1. amorphous InGaZnO4 of low density (5.53 g/cm³), In atom (bonded to 4 O and 1 H; to 4 O without the defect; 1.85 Å from the defect) at interstitial H (charge -1; as H on metal; nearest metals Zn at 1.7 Å, In at 1.9 Å, Ga at 3.1 Å, Ga at 3.4 Å and Zn at 3.4 Å): r²SCAN (remark: not checked against measurements; a learned potential made the glass; usually not the lowest form at this charge; without the cell's charged background, about 0.2 eV higher per unit of positive charge; with the core hole its sign may differ) initial-state contribution to the In 1s binding energy shift from the average over In atoms in the defect-free film -0.20 eV, initial-state In 1s core-level shift (CLS) from the same atom's binding energy in the pristine structure -0.44 eV